Calculated properties

C12H6Se6 (C2/c) by PET-OMat-S+D3(BJ) (machine-learned potential) (remark: doubtful: it relaxed to a cell whose proportions differ from the given one's by over 8%) → wavenumber of the lowest-lying optical phonon at the Brillouin zone centre (negative if imaginary) 33.12 cm⁻¹
tetragonal K₂TcFCl₅ (I4mm) by PBEsol → wavenumber of the lowest-lying optical phonon at the Brillouin zone centre (negative if imaginary) -34.86 cm⁻¹
tetragonal MgZn₄STe₄ (I4̄m2) by SevenNet-l3i5 (machine-learned potential) → wavenumber of the lowest-lying optical phonon at the Brillouin zone centre (negative if imaginary) 39.79 cm⁻¹
tetragonal VPd₂Ge (I4/mmm) by PET-OMat-S (machine-learned potential) (remark: not the ground state) → wavenumber of the lowest-lying optical phonon at the Brillouin zone centre (negative if imaginary) 103.2 cm⁻¹
cubic Sc₃TlO (Pm3̄m) by PBEsol → wavenumber of the lowest-lying optical phonon at the Brillouin zone centre (negative if imaginary) 127.9 cm⁻¹
tetragonal YHfGe (P4/nmm) by PBEsol → wavenumber of the lowest-lying optical phonon at the Brillouin zone centre (negative if imaginary) 102.6 cm⁻¹
monoclinic B₃AlN₃Sb (Pm) by PET-MAD-S 1.6 (machine-learned potential) → wavenumber of the lowest-lying optical phonon at the Brillouin zone centre (negative if imaginary) 110.2 cm⁻¹
tetragonal CaTiNb₂O₈ (I4̄m2) by MACE-MPA-0 (machine-learned potential) → wavenumber of the lowest-lying optical phonon at the Brillouin zone centre (negative if imaginary) -201.8 cm⁻¹
tetragonal Mn₅Fe₂Co₃ (P4/mmm) by PET-OMat-S (machine-learned potential) → wavenumber of the lowest-lying optical phonon at the Brillouin zone centre (negative if imaginary) 87.23 cm⁻¹
orthorhombic Hf₃NiN (Cmcm) by PBEsol → wavenumber of the lowest-lying optical phonon at the Brillouin zone centre (negative if imaginary) 80.52 cm⁻¹
rhombohedral P₂S₂Se (R3̄m) by rev-vdW-DF2 → wavenumber of the lowest-lying optical phonon at the Brillouin zone centre (negative if imaginary) -168.0 cm⁻¹
monoclinic Pd₅In (C2/m) by PET-OMat-S (machine-learned potential) → wavenumber of the lowest-lying optical phonon at the Brillouin zone centre (negative if imaginary) 83.46 cm⁻¹
tetragonal TmAgSe₂ (P4̄2₁m) by MACE-MPA-0 (machine-learned potential) → wavenumber of the lowest-lying optical phonon at the Brillouin zone centre (negative if imaginary) 39.75 cm⁻¹
Al4V3C6 (R-3m) by SevenNet-l3i5 (machine-learned potential) → wavenumber of the lowest-lying optical phonon at the Brillouin zone centre (negative if imaginary) -88.13 cm⁻¹
orthorhombic LiAlHf₂O₆ (Pmm2) by SevenNet-l3i5 (machine-learned potential) → wavenumber of the lowest-lying optical phonon at the Brillouin zone centre (negative if imaginary) -277.0 cm⁻¹
Mn2Ir4InAl (P4/mmm) by PET-OMat-S (machine-learned potential) → wavenumber of the lowest-lying optical phonon at the Brillouin zone centre (negative if imaginary) 86.13 cm⁻¹